{"formula": "breaking of the Si-O bond in a cluster model of SiO2, Si(OSiH3)(OH)2-OSiH3, on reaction with HF in the aqueous phase", "case": "2 additional explicit water molecules, 1 M etchant, associative mechanism", "xc": "ωB97M-V/SMD//B3LYP-D4", "remark": "this method missed its lab check; the change with temperature is unreliable", "overall free-energy barrier ΔG‡ (80 °C, largest climb from the reactants or any earlier minimum) [kJ mol⁻¹]": 76.6, "log10 of the reaction rate per bond in 1/s from the Eyring equation at 80 °C with 1 M etchant": 1.5}
{"formula": "aqueous cleavage of the Si-O bond of Si(OH)3-OH by H2O2 (keeping its O-O bond)", "case": "3 additional explicit water molecules, 1 M etchant, associative mechanism", "xc": "DLPNO-CCSD(T)/CBS//B3LYP-D4 plus ωB97M-V/SMD solvation", "remark": "this method missed its lab check", "overall free-energy barrier ΔG‡ (25 °C, largest climb from the reactants or any earlier minimum) [kJ mol⁻¹]": 84.4, "log10 of the reaction rate per bond in 1/s from the Eyring equation at 25 °C with 1 M etchant": -2.0}